Calculated properties

rhombohedral Co3Zn(10-10) in No. 166, 6.5 Å slab by PBEsol → work function 4.6 eV
LaRhGe, slab cut parallel to the (11-20) plane, ≈8-Å-thick layer with the outermost Ge substituted by Sn, indices in the ordered crystal's lattice basis by PBEsol → work function 4.0 eV
tetragonal BaIr4Si4(0 0 1) in No. 87, 8.2 Å slab by r2SCAN+SOC → work function 4.4 eV
tetragonal IrIn2(1 0 1) in No. 140, 10.7 Å slab by mBEEF → work function 4.5 eV
Heusler MnRh2Al(1 1 0), 4.2 Å slab by MVS → work function 4.7 eV
rhombohedral BaCa2Mg2Sn2(10-11) in No. 166, 8.7 Å slab by r²SCAN → work function 3.1 eV
orthorhombic Rh2Ge(1 0 0) in No. 62, 10.8 Å slab by SOGGA → work function 4.6 eV
Mg4Y3Cu2, slab cut parallel to the (001) plane, ≈8-Å-thick layer with the outermost Y substituted by La, indices in the ordered crystal's lattice basis by WC → work function 2.0 eV
Nb2VW in Fm-3m, (110) surface, 9.0 Å film by r2SCAN+SOC → work function 4.6 eV
TaMoTe4, Sb dopant on a Te site (Sb_Te) (site 2 of 4) in a sheet, 1/24 substitution by HSEsol (remark: doubtful) → work function 5.2 eV
Sr3Ti2O6 in I4/mmm, (101) surface, 11.5 Å film by HISS → work function 1.9 eV
Ba2MgSn6 in P-3m1, (10-10) surface, 18.0 Å film by PBEsol → work function 3.0 eV
rhombohedral Y4SeS2(10-11) in No. 166, 10.0 Å slab by PBEsol → work function 3.5 eV
trigonal Nb2C(10-10) in No. 164, 8.1 Å slab by r²SCAN → work function 3.3 eV
IrSn4, (100) film, about 13 Å thick, with Pb for the outermost Sn by optB86b-vdW → work function 4.0 eV
Ca4ZrPd5, slab cut parallel to the (110) plane, approx. thickness: 10 Å, orientation: {110} (parent cubic basis) by r²SCAN → work function 3.1 eV